DFT results

Nb₄SiCN₂ (space group C2/m), +3% biaxial strain in the (001) plane by GGA-PBE => a 10.65 Å, length of lattice vector b 3.187 Å, cell length c 6.747 Å, crystallographic density Dx 6.447 g/cm3, mean nearest-neighbour (NN) spacing 2.206 Å, minimum first-shell coordination distance d_min of C 2.098 Å
Tm4Ni13C4 (space group Cmmm) by GGA-PBE => heat of formation -0.36 eV per atom
SnGe3 (space group R3m), -1.5% uniaxial strain along [11-20], other dimensions held by MACE-MPA-0 (machine-learned potential) => ΔE vs. the undeformed cell 1.880 meV atom⁻¹, applied uniaxial stress (σ > 0 for tension) -1.567 GPa
InSc2AlN4 (space group P-4m2) by LDA => orientationally averaged effective hole mass (harmonic average) 5.334 m₀